[AM05] AlMo₇ (P4/mmm): cell volume per atom = 15.1 Å³/atom
[r2SCAN+rVV10] L12 CrPd3 (Pm-3m), +6.75% shear strain between [110] and [001] (remark: not the ground state): density of states N(E) averaged over approximately EF ± 0.2 eV = 1.287 states/eV per atom, mean carrier speed at the Fermi energy = 2.794 10⁵ m/s, degree of spin polarisation around EF = 48.41 %, highest spin magnetic moment among all atomic sites = 3.385 μB, strain-induced change in total energy = 18.84 meV per atom, shear stress τ = 6.241 GPa
[HSE] Cd3Se2Te (P3m1), -1.5% biaxial strain in the (0001) plane: lattice parameter a = 4.378 angstrom, unit cell dimension c = 22.05 angstrom, crystal density = 5.652 g/cc, nearest-neighbor distance averaged over all atoms = 2.679 angstrom, smallest first-neighbour distance of cadmium = 2.650 angstrom, largest Cd–ligand distance in the first coordination shell = 2.835 angstrom
[GGA-PBEsol] AuGa₅Te₈ (P4̄2m): Voigt–Reuss–Hill shear modulus = 18.15 GPa, polycrystalline Young's modulus (Hill) = 46.41 GPa, C11 = 52.90 GPa, C12 = 31.17 GPa, C13 = 24.71 GPa
[GGA-PBEsol] WPdPt (Cmcm), +2.4% biaxial strain in the (100) plane: density of states N(E) averaged over approximately EF ± 0.2 eV = 0.622 states/eV per atom, strain-induced change in total energy = 30.10 meV per atom, half-trace of the in-plane stress tensor (compression negative) = 13.02 GPa
[r²SCAN] Ba₃TaN₃ (Cmcm): crystal density = 6.458 g/cc, nearest-neighbor distance averaged over all atoms = 2.311 angstrom, lattice parameter a = 9.435 angstrom, b-axis lattice constant = 11.67 angstrom, unit cell dimension c = 5.929 angstrom, average first-shell bond length around the Ba site = 2.909 angstrom
[GGA-PBEsol] SrSF₆ (C2/m): lowest ω_opt(Γ) (< 0 if imaginary) = -116.6 cm-1, relative permittivity εr (electronic contribution, averaged over directions) = 2.369, directionally averaged long-wavelength refractive index = 1.539
[PET-OMat-S (machine-learned potential)] Ca2HfZrN4 (P2/m): bulk modulus B0 = 161 GPa
[HSEsol] LaIrSiC (P4/nmm): calculated band gap = 0.00 eV
[DFT-LDA] γ′-Ni₄N, (001)-plane biaxial strain: -1.2%: density of states N(E) averaged over approximately EF ± 0.2 eV = 1.627 states/eV per atom, degree of spin polarisation around EF = -44.23 %, highest spin magnetic moment among all atomic sites = 0.599 μB
[revTPSS] V₂TaSn (Cmcm): density of states N(E) averaged over approximately EF ± 0.2 eV = 0.833 states/eV per atom
[r2SCAN+SOC] BaAg₂Si₂ (I4/mmm), (110)-plane biaxial strain: -1%: density of states N(E) averaged over approximately EF ± 0.2 eV = 0.354 states/eV per atom, strain-induced change in total energy = 1.782 meV per atom, half-trace of the in-plane stress tensor (compression negative) = -1.337 GPa
[GGA-PBEsol] wolframite-type ScNbO₄ (P2/c), (001)-plane biaxial strain: +1%: εs = 26.8
[HSE06+D3(BJ)] MgZnHgCl₆ (Cm): bulk modulus B0 = 26 GPa
[GGA-PBEsol] PbGe₅ (P4̄m2) (remark: without LO-TO splitting): maximum zone-center phonon frequency (no LO-TO splitting) = 266 cm-1
[GGA-PBEsol] Li3LuBr6 (R3) (remark: doubtful): effective mass of electrons = 1.54 m_0